Calculations on Ti2FePtSb2 (space group I-42d) with BEEF-vdW (remark: doubtful: it includes the strain energy of another functional's geometry) yield a ΔH_f of -0.6 eV/atom.
Calculations on ordered Zr0.25Ti0.75Te2 (space group R-3m) with SevenNet-0 (machine-learned potential) (remark: doubtful: it includes the strain energy of another functional's geometry) yield a ΔH_f of -0.8 eV/atom.
With RPA@r2SCAN, we obtain for CoIr2W (space group Ama2) (remark: doubtful: it includes the strain energy of another functional's geometry) a ΔH_f of -0.2 eV/atom.
With PET-OMat-S+D3(BJ) (machine-learned potential), we obtain for ordered BeSn0.5Si0.5P2 (space group I-4) a ΔH_f of -0.3 eV/atom.
Calculations on CNb6P2 (space group C2/m) with HSE06 (remark: doubtful: it includes the strain energy of another functional's geometry) yield a ΔH_f of -0.9 eV/atom.
With PBEsol, we obtain for Bi6CeLa2Sn3 (space group C2/m) a ΔH_f of -0.6 eV/atom.
Calculations on RbK4F5 (space group C2/m) with HSE06 yield a ΔH_f of -2.8 eV/atom.
Calculations on Ag2CdGeSTe3 (space group P1) with r2SCAN+D3(BJ) (remark: doubtful: it includes the strain energy of another functional's geometry) yield a ΔH_f of -0.2 eV/atom.
Calculations on MnZr4 (space group I4/m) with vdW-DF-C09 (remark: doubtful: it includes the strain energy of another functional's geometry) yield a ΔH_f of 0.0 eV/atom.
With r2SCAN+D3(BJ), we obtain for Hf3S2Se2Te2 (space group C2) a ΔH_f of -1.5 eV/atom.
With SevenNet-l3i5 (machine-learned potential), we obtain for ordered Li2ZnSi0.5Ge0.5S4 (space group C2) a ΔH_f of -1.0 eV/atom.
Calculations on BiBrCl5InRb2 (space group P1) with r2SCAN yield a ΔH_f of -1.5 eV/atom.
Calculations on BrCuINa (space group P3m1) with HSE06 yield a ΔH_f of -1.0 eV/atom.
With HSE06+D3(BJ), we obtain for ordered Hf0.5Zr0.5Se0.5Te1.5 (space group Cm) (remark: doubtful: it includes the strain energy of another functional's geometry) a ΔH_f of -1.1 eV/atom.
With HSE06, we obtain for Ga4PtRu3 (space group R-3m) (remark: doubtful: it includes the strain energy of another functional's geometry) a ΔH_f of -0.6 eV/atom.
Calculations on Pd2Y3 (space group P4/mbm) with r2SCAN yield a ΔH_f of -0.7 eV/atom.
Calculations on Ag4Cu (space group Pmmm) with r2SCAN+SOC (remark: doubtful: it includes the strain energy of another functional's geometry) yield a ΔH_f of 0.1 eV/atom.
Calculations on ordered TiBr0.5Cl1.5I (space group Pm) with r2SCAN+D3(BJ) (remark: doubtful: it includes the strain energy of another functional's geometry) yield a ΔH_f of -1.6 eV/atom.
With WC, we obtain for Ga2HfMgO6 (space group R3) (remark: doubtful: it includes the strain energy of another functional's geometry) a ΔH_f of -2.5 eV/atom.
Calculations on Au3Sc4Sn (space group R-3m) with PET-MAD-S 1.6 (machine-learned potential) yield a ΔH_f of -0.8 eV/atom.
With rev-vdW-DF2, we obtain for As4Bi3SbSe4 (space group Cm) a ΔH_f of -0.1 eV/atom.
Calculations on Fe6Si6Y (space group P6/mmm) with PET-OMat-S (machine-learned potential) yield a ΔH_f of -0.5 eV/atom.
With PET-MAD-S 1.6 (machine-learned potential), we obtain for GeSbTe3 (space group R3m) (remark: doubtful: it includes the strain energy of another functional's geometry) a ΔH_f of -0.1 eV/atom.
Calculations on PdV2S2Se4 (space group C2/m) with LDA (remark: doubtful: it includes the strain energy of another functional's geometry) yield a ΔH_f of -0.7 eV/atom.